Simulation summary

stannite Cu2HgSiTe4, +1.6% [100] uniaxial strain by PET-OMat-S (machine-learned potential) => energy relative to the unstrained cell 0.823 meV/atom, uniaxial stress, positive in tension 0.567 GPa
ordered SrZr0.5Ti0.5N2 [P4mm] by r²SCAN (remark: doubtful: two programs disagree under PBEsol) => mean electronic relative permittivity 6.720, long-wavelength refractive index (mean over directions) 2.592
Al3Ca2Pd [R-3m] by PBEsol => volume 20 Å³ per atom
PdPtTa2 [Cmmm] by r²SCAN => lowest optical phonon at the zone centre (negative if imaginary) 61.46 cm⁻¹
Cu3Se3TeV [R3m] by PBEsol => lowest optical phonon at the zone centre (negative if imaginary) 69.23 cm⁻¹
CoGe2 [Cmce], ε_biax = -0.75% in the (001) plane by r²SCAN (remark: without LO-TO splitting) => highest zone-center phonon 301 cm⁻¹
Co3Si [P6_3/mmc] by PBEsol => lowest optical phonon at the zone centre (negative if imaginary) 52.63 cm⁻¹
Sc4HfAg [P4/mmm] by r2SCAN+rVV10 => density of states within about 0.2 eV of the Fermi level 1.428 states/eV per atom